Calculated properties

Q: What does DFT (r2SCAN) give for the (001) surface of Sr2IrIn8 (P4/mmm) (outermost layer SrIn, subsurface 2 In and, on the other side, outermost layer 2 In, subsurface SrIn)?
A: The average surface energy of the two slab faces is 0.57 J m⁻² and the mean direction-averaged surface stress (tensile positive) is 1.0 N/m.

Q: What does DFT (r2SCAN) give for the (100) surface of K2NaTlO3 (P21/c) (outermost layer K, subsurface Na)?
A: The outward relaxation of surface K atoms relative to the slab center is -0.12 Å.

Task: estimate the hybrid DFT (HSE06) result for a La–Zr defect pair (La_{Hf}–Zr_{Hf}) in m-HfO2.
Answer: pairing energy (positive means attraction) for EF = Ev + Eg/2 0.02 eV, pairing energy (positive means attraction) for n-type limit, EF = Ec -0.09 eV and pairing energy (positive means attraction) for neutral defects 0.02 eV

Q: What does hybrid DFT (HSE06) give for the (100) surface of SrTm2O4 (Pnma) (outermost layer half a plane of Sr, subsurface O, O, Tm2O, O, O, Tm2O, O, O, 2 Sr and O, from the bulk band edges) (remark: 4f levels left out)?
A: The ionisation energy is 4.82 eV.

Q: What does DFT (r2SCAN) give for the (102) surface of Dion–Jacobson RbNdTa2O7 (P4/mmm) (outermost layer half a plane of O, subsurface O and O, from the bulk band edges) (remark: 4f levels left out)?
A: The electron affinity χ is 3.87 eV.

Q: What does r²SCAN with HSE06 band edges give for a vacancy on the Cu sublattice in delafossite LaCuO2 (in the growth limit that most favours this defect) (remark: further charges may be stable)?
A: The energy of defect formation with the Fermi level at the gap centre is 0.79 eV.

Q: What does r²SCAN+rVV10 with HSE06 band edges give for interstitial W in 3R-WS2 (R3m) (remark: further charges may be stable)?
A: The ZPL energy for hole capture by the 0 charge state is 0.89 eV, the relaxation energy for hole capture in charge state 0 is 0.14 eV, the average vibrational quantum for hole capture by a center of charge 0 is 28 meV, the S (Huang–Rhys, lower bound) for h⁺ capture at q = 0 is 5.1, the classical barrier ΔEb for non-radiative hole capture in the 0 charge state is 0.97 eV and the vertical emission energy for radiative hole capture by the 0 state is 0.74 eV.

Q: What does r²SCAN+rVV10 with HSE06 band edges give for Te on the Cd site in Mg2CdTe3 (Cc)?
A: The (+2/+1) charge transition level above the VBM is 0.31 eV, the (+2/+1) charge transition level below the CBM is 2.40 eV, the (+1/0) charge transition level above the VBM is 0.78 eV, the (+1/0) charge transition level below the CBM is 1.93 eV, the (0/−1) charge transition level above the VBM is 1.81 eV and the (0/−1) charge transition level below the CBM is 0.90 eV.

Q: What does r²SCAN+rVV10 with HSE06 band edges give for Si replacing Ga in Ga2GeTe (I-42d) (in the growth limit that most favours this defect)?
A: The energy of defect formation with the Fermi level at the gap centre is 1.17 eV.

Q: What does DFT (r2SCAN) give for the (100) surface of Co8Ge (I4/mmm) (outermost layer Co2Ge, subsurface Co and, on the other side, outermost layer Co, subsurface 2 Co)?
A: The average surface energy of the two slab faces is 2.21 J m⁻² and the mean direction-averaged surface stress (tensile positive) is 2.1 N/m.

Q: What does r²SCAN+rVV10 give for the (100) surface of orthorhombic Sb2Se3 (Pnma) (ending in Se over Sb)?
A: The direction-averaged surface stress (tensile positive) is 0.4 N/m.

Task: estimate the r²SCAN+rVV10 with HSE06 band edges result for N replacing O in C16H16O5S (P-1) (2i Wyckoff site with reduced coordinates (0.38, 0.75, 0.55)).
Answer: ZPL energy for hole capture by the -1 charge state 2.82 eV, relaxation energy for hole capture in charge state -1 0.32 eV, average vibrational quantum for hole capture by a center of charge -1 114 meV, classical barrier ΔEb for non-radiative hole capture in the -1 charge state 4.79 eV, vertical emission energy for radiative hole capture by the -1 state 2.49 eV and PL FWHM (300 K, hole capture, initial charge -1) 0.46 eV

Q: What does r²SCAN with HSE06 band edges give for Al replacing Zn in orthorhombic ZnGeN2 (reservoirs: phases into which the host would decompose)?
A: The energy of defect formation with the Fermi level at the gap centre is -0.10 eV.

Q: What does DFT (r2SCAN) give for a neutral vacancy on the Sb sublattice in La6Mg23Sb (Fm-3m) (antimony-rich environment)?
A: The defect formation energy without geometry optimisation is 3.67 eV.

Task: estimate the hybrid DFT (HSE06) result for a vacancy on the O sublattice in B-Ta2O5 (site (0.11, 0.45, 0.97), multiplicity 8, Wyckoff letter f) (remark: further charges may be stable).
Answer: ZPL energy for hole capture by the +1 charge state 4.00 eV, relaxation energy for hole capture in charge state +1 1.06 eV, average vibrational quantum for hole capture by a center of charge +1 69 meV, S (Huang–Rhys, lower bound) for h⁺ capture at q = +1 15.3, classical barrier ΔEb for non-radiative hole capture in the +1 charge state 2.05 eV and vertical emission energy for radiative hole capture by the +1 state 2.95 eV

Q: What does DFT (r2SCAN) give for the (10-10) surface of SrYPd4In2 (P-6m2) (ending in half a plane of In over SrPd2 and, on the other side, ending in half a plane of In over YPd2)?
A: The average surface energy of the two slab faces is 1.16 J m⁻² and the mean direction-averaged surface stress (tensile positive) is 0.9 N/m.

Q: What does RPA+ on HSE06's orbitals give for B hopping between interstitial positions in BeO (wurtzite, q = +3) (remark: r2SCAN's barrier changed by +0.32 eV from the smaller supercell to the larger, so it may not be converged in the cell's size; this method missed its lab check)?
A: The migration energy Em for 3D transport is 1.97 eV.

Q: What does r²SCAN with HSE06 band edges give for a vacancy on the O sublattice in ordered Mg0.5Cd0.5O (R3m) (on the 3a site, fractional coordinates 0, 0, 0.89) (remark: further charges may be stable)?
A: The number of unpaired electrons in the +2 charge state is 0.00, the number of unpaired electrons in the +1 charge state is 1 and the number of unpaired electrons in the 0 charge state is 0.00.

Task: estimate the r²SCAN+rVV10 with HSE06 band edges result for Cu on the Mg site in Cu2MgSiTe4 (I-42m) (in the growth limit that most favours this defect).
Answer: energy of defect formation with the Fermi level at the gap centre -0.19 eV

Q: What does r²SCAN with HSE06 band edges give for a vacancy on the O sublattice in TlHCO2 (Pnna)?
A: The ZPL energy for electron capture by the +2 charge state is 2.37 eV, the E_rel (e⁻ capture at q = +2) is 1.36 eV, the PL peak position for radiative electron capture by the +2 charge state is 1.01 eV and the PL FWHM (300 K, electron capture, initial charge +2) is 0.80 eV.

Q: What does r²SCAN+rVV10 give for the (001) surface of La6SbP2Te3 (C2/m) (outermost layer Sb, subsurface La and, on the other side, outermost layer La, subsurface Te)?
A: The average surface energy of the two slab faces is 1.28 J m⁻² and the mean direction-averaged surface stress (tensile positive) is 0.6 N/m.

Task: estimate the r²SCAN with HSE06 band edges result for P on the Se site in Ga5P3Se3 (Pmm2) (site multiplicity 2, Wyckoff letter h, frac. coords 0.5 0.34 0.73) (remark: further charges may be stable).
Answer: ZPL energy for electron capture by the 0 charge state 1.22 eV

Q: What does DFT (r2SCAN) give for Y2SiO5 (P21/c)?
A: The NN Si–O separation is 1.59 Å and the NN Y–O separation is 2.23 Å.

Task: estimate the DFT (r2SCAN) result for the (20-1) surface of Sc3RuC4 (C2/m) (ending in half a plane of Sc over 2 C, Sc and Ru).
Answer: outward relaxation of surface Sc atoms relative to the slab center -0.14 Å

Task: estimate the r²SCAN+rVV10 with HSE06 band edges result for a vacancy on the Bi sublattice in Bi4GeTe7 (P-3m1) (Wyckoff 2d, x = 1/3, y = 2/3, z = 0.15, chemical potentials most favourable to this defect).
Answer: energy of defect formation with the Fermi level at the gap centre 0.31 eV

Q: What does DFT (r2SCAN) give for the (111) surface of MnCu4Sn (F-43m) (outermost layer 3 Cu, subsurface Mn)?
A: The electron work function is 4.84 eV.

Q: What does DFT (r2SCAN) give for Cr hopping between interstitial positions in AlN (q = +3, unpaired electrons: 3) (remark: this method missed its lab check)?
A: The (0 0 1) in-plane migration barrier is 2.41 eV.

Task: estimate the r²SCAN+rVV10 result for the (111) surface of La3AlO (Pm-3m) (outermost layer half a plane of O, subsurface La3Al).
Answer: electron work function 3.26 eV

Task: estimate the r²SCAN+rVV10 with HSE06 band edges result for Y replacing Th in K2ThSeS2 (C2/m).
Answer: (0/−1) charge transition level above the VBM 1.06 eV and (0/−1) charge transition level below the CBM 2.60 eV

Task: estimate the DFT (r2SCAN) result for the (100) surface of Sb6O7(SO4)2 (Ccc2) (outermost layer O, subsurface O, S, SbO, O, O, O, Sb, Sb and O, from the bulk band edges).
Answer: ionisation energy 8.30 eV

Q: What does DFT (r2SCAN) give for the (100) surface of Cu3Au-type Mg3In (outermost layer 2 Mg, subsurface MgIn)?
A: The electron work function is 3.83 eV.

Q: What does DFT (r2SCAN) give for the (110) surface of Zr8Sn (I4/mmm) (ending in Zr2Sn over 3 Zr)?
A: The electron work function is 3.71 eV.